HSE06 hybrid DFT predicts that a V_O–H complex near the m-HfO2(001)/a-SiO2 interface (0.5 Å from interface 2, on the monoclinic HfO2 side) (remark: one site in one model; a metastable level; this method missed its lab check) has a (+1/0) charge transition level above the VBM of monoclinic HfO2 of 4.61 eV and a (0/-1) charge transition level above the VBM of monoclinic HfO2 of 3.91 eV.